Simulation summary

Calculations on antipolar Pbca-ZrO₂ with 6.25% of the host cations replaced by gallium and 6.25% by vanadium (σ = 0, single SQS configuration, Zr₂₈Ga₂V₂O₆₄) with r2SCAN (remark: not checked against measurements) yield a smallest pseudocubic lattice constant of 5.003 angstrom, a b_pc (a_pc ≤ b_pc ≤ c_pc) of 5.073 angstrom and a longest pseudocubic lattice parameter of 5.227 angstrom.